Simulation summary

An O atom (neighbours Zn at 1.91 Å (which has 3 O), Ga at 1.91 Å (3 O), Zn at 1.92 Å (4 O), Zn at 2.11 Å (4 O); 2.74 Å from the defect) at an O vacancy (charge 0; the missing O was bonded to 1 In, 1 Ga and 1 Zn; nearest metals In at 1.4 Å, Ga at 1.4 Å, Zn at 2.6 Å, Zn at 3.4 Å and Zn at 3.5 Å) in a-InGaZnO4 at a low density of 5.24 g/cm³ was studied in r2SCAN meta-GGA (remark: not checked against measurements; a learned potential made the glass; with the core hole its sign may differ), where its initial-state oxygen 1s core-electron binding energy minus its mean value in the film without defects equals 0.64 eV and its initial-state O 1s core-level shift (CLS) from the same atom's binding energy in the pristine structure equals 0.53 eV.